Crystal & Space group & Case & Theory & Quadrupole coupling eQVzz/h of ¹¹⁵In [MHz] & Net spin on the atom (in its Voronoi cell) [electrons] \\
\hline
bixbyite In2O3 & Ia-3 & Zn–N complex (ZnIn–NO), charge +2, spin 1, on the In site with 6 O at a mean 2.19 Å, about C1 symmetry, nucleus: In with 5 O at 2.10 to 2.17 Å, 2.64 Å from the atom with the most spin & PBEsol on HSE06 geometries & 204 & 0.022 \\